Computed values

- a-SiO2, 1.4 free OH per square nanometre, ligand transfer O* + POCl3 → O-POCl2* + Cl*, which hands Cl to a top Si atom (originally bonded to 4 O), simulation cell with a 1.45 nm² cross-section parallel to the surface: ωB97M-V//r²SCAN+rVV10 with a CCSD(T) cluster correction (remark: not checked against measurements; one patch of a glass that a learned potential made; the site is in a strained three-membered ring; the surface is metastable, as it has a lower form) adsorption energy before reaction (negative if bound) -0.90 eV, reaction energy (from the separated reactants to the product) -2.06 eV